Calculated properties

V₃Pd₂₂In₇ (space group Cmmm) by DFT-r2SCAN (remark: the magnetic order is undecided) => magnetic moment 0.0 μB/atom
CrW₂O₉ (space group P-1) by r2SCAN+rVV10 => ΔH_f -2.1 eV atom⁻¹
NbGaAl₂ (space group I-4m2) by DFT-r2SCAN => B_0 137 GPa
V₇Ir (space group I4/mmm), (104) face by DFT-r2SCAN => vacuum work function 4.0 eV
Ti₂Nb₃Al₂Si₂ (space group Pnma) by DFT-r2SCAN => magnetic moment 0.0 μB/atom
CdInAsTe (space group Pmn2₁) by r2SCAN+rVV10 => ΔH_f -0.4 eV atom⁻¹
LaAc₂GaN₃ (space group P2₁) by DFT-r2SCAN => V/N 20 Å³/atom
ordered Na₀.₅Li₀.₅GdSi₂N₄ (space group Pca2₁), (012) face by DFT-r2SCAN (remark: may be polar) => surface energy σ 1.8 J/m²
Ga₂GeTe (space group I-42d) by r2SCAN+rVV10 => mass per unit volume 5.39 g/cm^3, formation energy ΔE_cp relative to the most competing phases -15 meV per atom, cohesive energy 3.38 eV atom⁻¹
Ti₂Au₂C (space group P-3m1) by DFT-r2SCAN (remark: with spin-orbit coupling) => formation energy ΔE_cp relative to the most competing phases 55 meV per atom
Hf₃GeB₄ (space group P-6m2) by DFT-PBEsol => B_0 207 GPa
AlSiCN (space group P3m1) by r2SCAN+rVV10 => mass per unit volume 3.25 g/cm^3, formation energy ΔE_cp relative to the most competing phases 39 meV per atom, cohesive energy 6.23 eV atom⁻¹
La2YThN4 (space group P2/c) by DFT-r2SCAN => B_0 152 GPa
LiSr₁₅(O₂)₁₆ (space group Cm), (001) face by DFT-r2SCAN => surface energy σ 0.3 J/m²
KNaSrTaO₄F (space group P2₁/c) by DFT-r2SCAN => shear modulus μ 23 GPa, Young's modulus (Y) 59 GPa
Ti₃Ru₂Pd₂ (space group I4/mmm) by DFT-r2SCAN => V/N 15 Å³/atom